Computed values

With AM05, we obtain for monoclinic Cs₅F₄I (C2/m) an electron effective mass of 0.42 electron masses.
Calculations on cubic BaCa₃Pd (Pm-3m) with PBEsol yield a computed band gap of 0.00 eV.